Computed values

germanium-doped P6₃mc AlN with 1.39% substitution on the aluminum sublattice (6.7×10²⁰ dopant atoms/cm³), neutral dopants in a periodic supercell, undoped r2SCAN lattice parameters, without SOC by r2SCAN (remark: not checked against measurements) -> theoretical mean energy of the minority-spin Ge s level in the gap (above the valence band edge) 4.67 eV, theoretical bottom of the minority-spin Ge s level in the gap (above the valence band edge) 4.45 eV, theoretical top of the minority-spin Ge s level in the gap (above the valence band edge) 4.73 eV, filling of the minority-spin Ge s level in the gap 0.0 %, share on Ge of the minority-spin Ge s level in the gap 33 %